Pb4CdS3Se2 (space group I4mm) by r2SCAN meta-GGA => ΔE<sub>f</sub> -0.66 eV atom⁻¹
intermetallic Cs<sub>3</sub>KIn<sub>6</sub> (space group I-4m2, no. 119) by PET-OMat-S (machine-learned potential) => ΔE<sub>f</sub> -0.14 eV atom⁻¹
calcium bismuth oxide Ca<sub>5</sub>Bi<sub>2</sub>O<sub>2</sub> (space group P4/mmm, no. 123) by SCAN => ΔE<sub>f</sub> -1.97 eV atom⁻¹
intermetallic Co<sub>2</sub>NiAg (space group P4mm, no. 99) by AM05 (remark: doubtful: it includes the strain energy of another functional's geometry) => ΔE<sub>f</sub> 0.22 eV atom⁻¹
hafnium copper silver germanide Hf<sub>4</sub>Cu<sub>3</sub>AgGe<sub>8</sub> (space group I-42m, no. 121) by r2SCAN meta-GGA => ΔE<sub>f</sub> -0.37 eV atom⁻¹
Sc<sub>5</sub>Se<sub>5</sub>Si (space group C2/m, no. 12) by vdW-DF2 (remark: doubtful: it includes the strain energy of another functional's geometry) => ΔE<sub>f</sub> -1.59 eV atom⁻¹
AsCu<sub>2</sub>SbSr (space group P4/nmm, no. 129) by HSE06 hybrid DFT (remark: doubtful: it includes the strain energy of another functional's geometry) => ΔE<sub>f</sub> -0.56 eV atom⁻¹
lanthanum gold antimonide La<sub>2</sub>AuSb<sub>4</sub> (space group P-4m2, no. 115) by r2SCAN meta-GGA => ΔE<sub>f</sub> -0.95 eV atom⁻¹